{"compound": "cubic ZrN", "space_group": "#225", "system": "tungsten atoms randomly occupying zirconium lattice sites, 12.0 per 100 lattice sites, or 24% of the Zr sites, atoms at rest, averaged over directions", "method": "PBEsol + Kubo-Greenwood", "residual resistivity [μΩ cm]": 98.8, "residual resistivity per defect concentration [μΩ cm per % of sites]": 8.2}
{"compound": "cubic NiAl", "space_group": "#221", "system": "tantalum atoms randomly occupying aluminum lattice sites, 6.1 per 100 lattice sites, or 12% of the Al sites, begun with parallel moments, atoms at rest, averaged over directions, two spin channels in parallel", "method": "PBEsol + Kubo-Greenwood", "remark": "spin mixing could raise it", "residual resistivity [μΩ cm]": 64.7, "residual resistivity per defect concentration [μΩ cm per % of sites]": 11}
{"compound": "hexagonal Ru", "space_group": "#194", "system": "iodine atoms randomly occupying ruthenium lattice sites, 3.1 per 100 lattice sites, atoms at rest, averaged over directions", "method": "PBEsol + Kubo-Greenwood", "residual resistivity [μΩ cm]": 31.1, "residual resistivity per defect concentration [μΩ cm per % of sites]": 10}
{"compound": "amorphous phase of LaSi₂", "system": "melt-quenched, atoms at rest", "method": "PBEsol + Kubo-Greenwood", "remark": "the same calculation in r2SCAN missed its lab check on glasses; such Si-rich glasses come out far too low; a learned potential made the glass", "residual resistivity [μΩ cm]": 227}
{"compound": "orthorhombic TiSi₂", "space_group": "#70", "system": "sulfur atoms randomly occupying silicon lattice sites, 6.2 per 100 lattice sites, or 9% of the Si sites, atoms at rest, averaged over directions", "method": "r2SCAN + Kubo-Greenwood on PBEsol geometries", "remark": "over 15% unsure, as the sampled cells differ; the extrapolation to zero broadening is over 20% unsure", "residual resistivity [μΩ cm]": 40.8, "residual resistivity per defect concentration [μΩ cm per % of sites]": 6.6}
{"compound": "amorphous Ru72Si18O10", "system": "melt-quenched, atoms at rest", "method": "r2SCAN + Kubo-Greenwood on PBEsol geometries", "remark": "this method missed its lab check on glasses; its elements have begun to separate, so it may depend on the cell's size; a learned potential made the glass", "residual resistivity [μΩ cm]": 150}
{"compound": "cubic ScAl", "space_group": "#221", "system": "scandium atoms randomly occupying aluminum lattice sites, 6.1 per 100 lattice sites, or 12% of the Al sites, begun with parallel moments, atoms at rest, averaged over directions, two spin channels in parallel", "method": "r2SCAN + Kubo-Greenwood on PBEsol geometries", "remark": "spin mixing could raise it; this functional tends to overestimate metals' moments; relaxed without spin", "residual resistivity [μΩ cm]": 128, "residual resistivity per defect concentration [μΩ cm per % of sites]": 21}
{"compound": "amorphous phase of Ti₄₅Si₃₀O₂₅", "system": "melt-quenched, atoms at rest", "method": "PBEsol + Kubo-Greenwood", "remark": "the same calculation in r2SCAN missed its lab check on glasses; a learned potential made the glass", "residual resistivity [μΩ cm]": 233}
{"compound": "cubic Cu", "space_group": "#225", "system": "sulfur atoms randomly occupying copper lattice sites, 5.8 per 100 lattice sites, atoms at rest, averaged over directions", "method": "LDA + Kubo-Greenwood on PBEsol geometries", "residual resistivity [μΩ cm]": 50.6, "residual resistivity per defect concentration [μΩ cm per % of sites]": 8.8}
{"compound": "amorphous phase of Ni₇₂Al₁₈N₁₀", "system": "melt-quenched, begun with parallel moments, atoms at rest, two spin channels in parallel", "method": "r2SCAN + Kubo-Greenwood on PBEsol geometries", "remark": "the same calculation in PBEsol missed its lab check on glasses; spin mixing could raise it; this functional tends to overestimate metals' moments; a learned potential made the glass", "residual resistivity [μΩ cm]": 131}
{"compound": "amorphous phase of Ta₄₈Al₁₂N₄₀", "system": "melt-quenched, atoms at rest", "method": "PBEsol + Kubo-Greenwood", "remark": "the same calculation in r2SCAN missed its lab check on glasses; a learned potential made the glass", "residual resistivity [μΩ cm]": 264}
{"compound": "amorphous phase of Ir₆₅Ta₃₅", "system": "melt-quenched, atoms at rest", "method": "PBEsol + Kubo-Greenwood", "remark": "the same calculation in r2SCAN missed its lab check on glasses; a learned potential made the glass", "residual resistivity [μΩ cm]": 187}
{"compound": "CuAl2", "space_group": "I4/mcm", "system": "randomly placed Hf atoms on Al sites, 2.9 per 100 lattice sites, or 4% of the Al sites, atoms at rest, averaged over directions", "method": "r2SCAN + Kubo-Greenwood on PBEsol geometries", "remark": "many defects may have changed form on relaxing", "residual resistivity [μΩ cm]": 28.9, "residual resistivity per defect concentration [μΩ cm per % of sites]": 10}
{"compound": "amorphous Ta30Si45C25", "system": "melt-quenched, atoms at rest", "method": "PBEsol + Kubo-Greenwood", "remark": "the same calculation in r2SCAN missed its lab check on glasses; glasses richer in Si come out far too low; some light atoms bonded to each other; not fully relaxed; a learned potential made the glass", "residual resistivity [μΩ cm]": 196}
{"compound": "amorphous Cr3Si", "system": "melt-quenched, begun with parallel moments, atoms at rest, two spin channels in parallel", "method": "PBEsol + Kubo-Greenwood", "remark": "this method missed its lab check on glasses; spin mixing could raise it; from only one cell; a learned potential made the glass", "residual resistivity [μΩ cm]": 142}
{"compound": "cubic Rh", "space_group": "#225", "system": "copper atoms randomly occupying rhodium lattice sites, 5.8 per 100 lattice sites, atoms at rest, averaged over directions", "method": "r2SCAN + Kubo-Greenwood on PBEsol geometries", "residual resistivity [μΩ cm]": 14.5, "residual resistivity per defect concentration [μΩ cm per % of sites]": 2.5}
{"compound": "cubic Mo", "space_group": "#229", "system": "vanadium atoms randomly occupying molybdenum lattice sites, 25.0 per 100 lattice sites, atoms at rest, averaged over directions", "method": "r2SCAN + Kubo-Greenwood on PBEsol geometries", "residual resistivity [μΩ cm]": 6.3, "residual resistivity per defect concentration [μΩ cm per % of sites]": 0.25}
{"compound": "amorphous phase of Ru₃₆Si₂₄O₄₀", "system": "melt-quenched, atoms at rest", "method": "r2SCAN + Kubo-Greenwood on PBEsol geometries", "remark": "this method missed its lab check on glasses; the true value may be far higher, owing to localization; glasses richer in Si come out far too low; its elements have begun to separate, so it may depend on the cell's size; a learned potential made the glass", "residual resistivity [μΩ cm]": 502}
{"compound": "cubic Al₃Sc", "space_group": "#221", "system": "phosphorus atoms randomly occupying aluminum lattice sites, 12.0 per 100 lattice sites, or 16% of the Al sites, atoms at rest, averaged over directions", "method": "r2SCAN + Kubo-Greenwood on PBEsol geometries", "residual resistivity [μΩ cm]": 86.3, "residual resistivity per defect concentration [μΩ cm per % of sites]": 7.2}
{"compound": "YAl", "space_group": "Cmcm", "system": "randomly placed Al vacancies, 6.2 per 100 lattice sites, or 12% of the Al sites, atoms at rest, averaged over directions", "method": "r2SCAN + Kubo-Greenwood on PBEsol geometries", "remark": "even the perfect host changes shape in PBEsol, so it may not keep this structure; many defects may have changed form on relaxing; a cell changed shape, which a film might not allow; not fully relaxed", "residual resistivity [μΩ cm]": 132, "residual resistivity per defect concentration [μΩ cm per % of sites]": 21}
{"compound": "orthorhombic NiSi", "space_group": "#62", "system": "tin atoms randomly occupying silicon lattice sites, 12.0 per 100 lattice sites, or 24% of the Si sites, atoms at rest, averaged over directions", "method": "LDA + Kubo-Greenwood on PBEsol geometries", "residual resistivity [μΩ cm]": 28.1, "residual resistivity per defect concentration [μΩ cm per % of sites]": 2.3}
{"compound": "amorphous phase of Ru₃₆W₅₄C₁₀", "system": "melt-quenched, atoms at rest", "method": "PBEsol + Kubo-Greenwood", "remark": "the same calculation in r2SCAN missed its lab check on glasses; a learned potential made the glass", "residual resistivity [μΩ cm]": 130}
{"compound": "amorphous Ta72N18O10", "system": "melt-quenched, atoms at rest", "method": "PBEsol + Kubo-Greenwood", "remark": "the same calculation in r2SCAN missed its lab check on glasses; a learned potential made the glass", "residual resistivity [μΩ cm]": 191}
{"compound": "amorphous phase of Ti₄₅C₃₀N₂₅", "system": "melt-quenched, atoms at rest", "method": "PBEsol + Kubo-Greenwood", "remark": "the same calculation in r2SCAN missed its lab check on glasses; the true value may be far higher, owing to localization; some light atoms bonded to each other; a learned potential made the glass", "residual resistivity [μΩ cm]": 285}